Simulation summary

Formula, Symmetry, System, Theory, Remark, Result
YCd2PO6, R-3, -, HISS, -, B_0 208 GPa
Zr3MoS4Se2Te2, P1, -, rVV10, doubtful: it relaxed to a cell whose proportions differ from the given one's by over 8%, average volume per atom 24.5 Å³ per atom
orthorhombic SiS2, Ibam, -0.5% uniaxial strain along [100], DFT (LDA), "doubtful: the k-points may have missed a band edge, or a crossing of bands", calculated band-gap energy 2.71 eV
Ge7C, Amm2, -, GFN1-xTB (tight binding), without LO-TO splitting, ω_max(Γ) 378 cm-1
Rb2AuLiSe2, C2/m, -, DFT-PBEsol, without LO-TO splitting, ω_max(Γ) 533 cm-1
SrAgGaGe2, I-4m2, -, DFT-PBEsol, -, product of resistivity and electron mean free path along the c direction 29.15 10⁻¹⁶ Ω m²
HfZrInAl, P4mm, -, DFT-HSE06, -, elastic tensor component C13 65.89 GPa; elastic tensor component C33 179.4 GPa; elastic tensor component C44 84.43 GPa; ν (Hill average) 0.253; longitudinal sound speed in the polycrystalline material 4.772 km s⁻¹; polycrystalline transverse sound velocity 2.745 km s⁻¹
Cs2Bi2O5, P1, -0.75% uniaxial strain along [100], DFT-PBEsol, -, unit-cell parameter a 5.846 angstrom; cell length b 6.667 angstrom; c lattice constant 6.941 angstrom; crystal density 6.052 g/cm^3; average distance from each atom to its closest neighbor 2.276 angstrom; shortest bond length from Cs to its first coordination sphere 2.880 angstrom
LaNbS4, C2/c, -, DFT-HSE06, -, formation energy -1.53 eV atom⁻¹
Ag2HgSnSTe3, Cm, at 6 GPa, PET-OMat-S (machine-learned potential), without LO-TO splitting, ω_max(Γ) 328 cm-1
Mg2HgZnS4, P-4m2, -, DFT-r2SCAN, without LO-TO splitting, ω_max(Γ) 402 cm-1
Sc3As2S, Immm, -3% biaxial strain in the (100) plane, DFT-r2SCAN, without LO-TO splitting, ω_max(Γ) 322 cm-1
MgInI2Cl, P4/mmm, -, DFT-r2SCAN, -, calculated band-gap energy 2.54 eV
SrPt2B2N, I4/mmm, at 5 GPa, rev-vdW-DF2, -, DOS near E_F (about ±0.2 eV) 0.253 states/eV per atom
MgLi2SnTe4, I-4, at 2 GPa, DFT-r2SCAN, -, softest optical mode frequency at q = 0 (negative if unstable) 39.90 cm-1
double perovskite LiLa2NbO6, -, -0.5% biaxial strain in the (001) plane, DFT-r2SCAN, without LO-TO splitting, ω_max(Γ) 720 cm-1